First-principles data

With r2SCAN, with a core hole, we obtain for La2Ru2Si2C [No. 12] (element: C) a mean C 1s BE (with core hole) of 283.04 eV and a maximum C 1s BE difference between sites of 0.00 eV.